{"formula": "cubic In2Ge2O7 (indium germanate)", "sg": "Fd-3m, no. 227", "xc": "HSE06's gap, shifted by Allen-Heine-Cardona theory (r²SCAN) and a learned potential's expansion (of a structure that only it relaxed)", "band gap at 300 K using r2SCAN phonons [eV]": 2.40}